Formula	Case	Functional	Remark	Result
gas-phase reaction SiH3(NSi2H6) → SiH3 + NSi2H6	NSi2H6: disilylamido	r²SCAN-D4//PBE0-D3(BJ)	not checked against measurements	bond-breaking enthalpy at 298 K 419.6 kJ/mol
amorphous In-Ga-Zn oxide (In:Ga:Zn = 1:1:4)	O atom (bonded to 1 Ga and 3 Zn at 1.91 to 2.13 Å), defect-free, quenched sample 4	r²SCAN	such values missed their lab check; a learned potential made the glass	¹⁷O quadrupolar coupling constant C_Q 3.04 MHz; ηQ 0.05
dissociative electron attachment to gas-phase BClBr2 yielding BBr2⁻ + Cl	-	r²SCAN-D4//ωB97X-D3(BJ)	not checked against measurements	thermochemical reaction threshold ΔE(0 K) 3.50 eV
α-cristobalite SiO2(101) with 4.9 single silanols per nm²	etch step (*O)3Si(CH3) + HF(g) → (*O)3SiF + CH4(g) (HF replacing CH3), 1.63 nm² cell	r²SCAN+rVV10	-	Si-F distance at the transition state (a bond that the reaction forms) 1.93 Å; C-H distance at the transition state (a bond that the reaction forms) 1.27 Å; fluorine–hydrogen separation in the transition state for the bond that breaks 1.26 Å; silicon–carbon separation in the transition state for the bond that breaks 2.07 Å; ν_imag(TS) (lower bound) 696 1/cm